Q: What does RPBE on rescaled rev-vdW-DF2 geometries give for a chemisorbed atomic N layer on the Rh(100) surface (10.4 nitrogen atoms per square nanometer) (remark: the same calculation in rev-vdW-DF2 missed its lab check on pure metals; metastable, as a structure with two adatoms bonded lies lower)?
A: The mean adsorption energy per adsorbed N atom with respect to gaseous NH3 minus 3/2 H2, negative = exothermic is 1.18 eV.

Task: estimate the rev-vdW-DF2 result for a layer of atomic N on the Cu(111) surface (9.9 N atoms/nm²) (remark: this method missed its lab check on pure metals; the layer reconstructs the surface, and other reconstructions may be lower; metastable, as a structure with two adatoms bonded lies lower).
Answer: mean adsorption energy per adsorbed N atom with respect to gaseous NH3 minus 3/2 H2, negative = exothermic 2.66 eV